formula & space group & case & functional & remark & work function [eV] \\
\hline
Cs$_{2}$TlMnCl$_{6}$ & - & (110)-oriented film, about 8 Å thick (on the ordered crystal's own axes), with I for the outermost Cl & HSEsol & doubtful: this k-mesh is coarse for a metal & 5.9 \\
monoclinic Mg$_{5}$Pt$_{2}$ (0 0 1) surface & No. 15 & 3.7 Å film & DFT-PBEsol & - & 2.9 \\
cubic Ti$_{2}$Rh$_{6}$B (1 1 1) surface & No. 225 & 4.5 Å film & BLYP & - & 4.5 \\
rhombohedral KZrTe$_{2}$ (11$\bar{2}$0) surface & No. 160 & 8.1 Å film & DFT-HSE06 & - & 3.3 \\
CuTeSe & P213 & (110) surface, 8.9 Å film & DFT-PBEsol & - & 5.0 \\
Ti$_{3}$Ir$_{2}$Pt & - & (101)-oriented film, about 11 Å thick ({301} on the underlying tetragonal axes), with Ni for the outermost Ir & DFT-r2SCAN & - & 4.2 \\
tetragonal Ti$_{4}$TaN$_{4}$ (1 0 0) surface & No. 87 & 13.3 Å film & r²SCAN+D3(BJ)-ATM+SOC & - & 2.9 \\
monoclinic Y$_{2}$Pt$_{2}$In$_{3}$ (0 0 1) surface & No. 12 & 13.6 Å film & DFT-HSE06 & - & 4.0 \\
tetragonal ScAuAg (1 0 0) surface & No. 129 & 7.0 Å film & DFT-HSE06 & - & 3.7 \\
Ti$_{3}$Mo$_{2}$ & - & (0001)-oriented film, about 9 Å thick ({111} on the underlying cubic axes), with V for the outermost Ti & DFT (LDA) & doubtful & 4.4 \\
monoclinic Nb$_{2}$Ti$_{3}$C$_{5}$ (1 0 0) surface & No. 12 & 4.4 Å film & r²SCAN+SOC & - & 4.1 \\
hexagonal BaAu$_{5}$ (10$\bar{1}$0) surface & No. 191 & 4.0 Å film & HISS & - & 4.7 \\
orthorhombic TaIrSi (0 0 1) surface & No. 62 & 10.9 Å film & r²SCAN+D3(BJ) & - & 4.6 \\
EuRu2As2 & I4/mmm & (101) surface, 11.6 Å film & DFT-HSE06 & - & 4.7 \\
orthorhombic Ta$_{2}$Rh$_{3}$ (0 1 0) surface & No. 43 & 6.6 Å film & HSE12s & - & 4.5 \\
cubic Nb$_{2}$VMo (1 1 0) surface & No. 216 & 6.7 Å film & DFT-r2SCAN & - & 4.7 \\